Calculations on Zr3AgAu5Al3 [Imm2] with DFT-LDA yield a formation energy of -0.56 eV/atom.
With hybrid DFT (HSE06), we obtain for NbNiCu2 [Pmmn] (remark: doubtful: it includes the strain energy of another functional's geometry) a formation energy of 0.03 eV/atom.
Calculations on Hf6NiPt [Pm-3] with hybrid DFT (HSE06) yield a formation energy of -0.23 eV/atom.
Calculations on AgAuIn2S4 [I-4] with DFT-LDA yield a formation energy of -0.46 eV/atom.
With MS1, we obtain for Pt2Zn2Ge [P-3m1] (remark: doubtful: the cell isn't fully relaxed) a formation energy of -0.43 eV/atom.
With PET-OMat-S (machine-learned potential), we obtain for RbZnSb [F-43m] a formation energy of -0.02 eV/atom.
With PET-OMat-S (machine-learned potential), we obtain for CsLi2P [R-3m] a formation energy of -0.55 eV/atom.
With LAK, we obtain for Ag3VSe4 [P-43m] (remark: doubtful: it includes the strain energy of another functional's geometry) a formation energy of -0.39 eV/atom.
Calculations on GeSbO2I [I4mm] with hybrid DFT (HSE06) yield a formation energy of -0.91 eV/atom.
With DFT (PBEsol), we obtain for CsRbAuBr [F-43m] a formation energy of -0.98 eV/atom.
Calculations on Ge3C [R-3m] with rVV10 (remark: doubtful: it includes the strain energy of another functional's geometry) yield a formation energy of 0.58 eV/atom.
With DFT (PBEsol), we obtain for In3P2As [C222] a formation energy of -0.20 eV/atom.
With TM, we obtain for ZrTaSn2S8 [C2/m] (remark: doubtful: it includes the strain energy of another functional's geometry) a formation energy of -0.91 eV/atom.
Calculations on NbSnO4 [P213] with hybrid DFT (HSE06) yield a formation energy of -1.89 eV/atom.
Calculations on PbCdSTe [P3m1] with DFT (PBEsol) yield a formation energy of -0.32 eV/atom.
Calculations on ZrPd2Zn [P6_3/mmc] with optB86b-vdW yield a formation energy of -0.64 eV/atom.
Calculations on HgCu4 [I4/m] with AM05 yield a formation energy of 0.08 eV/atom.
With DFT (r2SCAN), we obtain for Hf3MnP4 [P3m1] a formation energy of -1.12 eV/atom.
With hybrid DFT (HSE06), we obtain for WMoRh2 [Pmmm] a formation energy of -0.23 eV/atom.
Calculations on Rb2HSeI [P21/m] with DFT (PBEsol) yield a formation energy of -1.07 eV/atom.
Calculations on Ru3As10P2 [P-1] with DFT (r2SCAN) yield a formation energy of -0.27 eV/atom.
With r²SCAN+rVV10, we obtain for Be2Zn3Se4Te [R3m] (remark: doubtful: it includes the strain energy of another functional's geometry) a formation energy of -0.75 eV/atom.
Calculations on VSe4 [P4/mcc] with SCAN (remark: doubtful: it includes the strain energy of another functional's geometry) yield a formation energy of -0.40 eV/atom.
Calculations on MgK2ZnF6 [Fm-3m] with DFT (PBEsol) yield a formation energy of -2.93 eV/atom.